First-principles data

## WTa₃Hf₄Si₄ in I-42m, no. 121
r2SCAN results
electronic density of states near the Fermi level (within about 0.4 eV): 0.318 states/eV per atom
highest Γ-point phonon frequency of the simulation cell: 373.7 1/cm

## Zn₂Ca₂SrP₄ in C2/m, no. 12
PBEsol results
cell volume per atom: 20.6 Å3/atom

## AgAuCuSbTe4 in P222
HSE06 results
electronic density of states near the Fermi level (within about 0.2 eV): 0.546 states/eV per atom

## AuC₂N₃ in Cmcm, no. 63, +2.4% biaxial strain in the (001) plane, other dimensions held
r2SCAN+D3(BJ) results
lowest optical-branch frequency at the BZ center (negative for an imaginary mode): 11.44 1/cm

## Al₃GaAs₃Sb in Cm, no. 8, -0.5% biaxial strain in the (100) plane
DD-RSH-CAM results
calculated smallest direct gap: 1.756 eV

## Ta2HfC2Si in I4mm
r2SCAN results
ΔE_f: -0.41 eV atom⁻¹

## Mo₂W₂ZrC₅ in P3m1, no. 156
PBEsol results
electronic density of states near the Fermi level (within about 0.2 eV): 0.378 states/eV per atom
polycrystalline shear modulus in the Voigt-Reuss-Hill approximation: 202.2 GPa
Young's modulus (Voigt–Reuss–Hill average): 505.5 GPa
C11: 589.2 GPa
C12: 209.7 GPa
C13: 154.8 GPa

## Cd3ZnSe4 in P-4m2
r2SCAN results
ΔE_f: -0.77 eV atom⁻¹

## ZnFeZr₂ in P4/mmm, no. 123
PBEsol+DMFT results
maximum long-time d-shell magnetic moment in the paramagnetic phase: 0.570 μ_B
largest unscreened (instantaneous) d-shell local moment: 1.775 μ_B
mass enhancement m*/m: 1.619

## ordered Sn₀.₆Si₀.₂Ge₀.₂ in R3m, no. 160
PBEsol+D3 results
remark: doubtful: it includes the strain energy of another functional's geometry
ΔE_f: 0.09 eV atom⁻¹

## Au₂Y₃ in Cmmm, no. 65
PET-OMAD-S (machine-learned potential) results
ΔE_f: -0.67 eV atom⁻¹

## Zn₃MgSe₃Te in Amm2, no. 38, -3% biaxial strain in the (001) plane
PBEsol results
remark: doubtful
ε_∞ (isotropic average): 7.119
direction-averaged n(0): 2.668